r2SCAN+rVV10 run on Pd₁₂In₃Sn (space group P4/mmm) finished: average volume per atom = 16 A^3/atom